Calculated properties

PBEsol gives PbTiBa2O6 (space group P4/mmm) (external pressure of 2.5 GPa) (remark: doubtful: the gap is so narrow that the bands may be crossed or inverted) a calculated minimum direct band gap of 0.263 eV.
r2SCAN predicts that vacancy-ordered double perovskite Cs2SnBr6 (space group Fm-3m) has a calculated minimum direct band gap of 1.823 eV.
HSEsol gives AlGaSc2O6 (space group R3) ((0001) biaxial strain, ε = +3%) a calculated minimum direct band gap of 5.930 eV.
PBE0@PBE gives Na2O6BrCl (space group Cm) (remark: doubtful: differences from other cells or methods may come from unequal k-meshes, smearings or other settings) a calculated minimum direct band gap of 5.991 eV.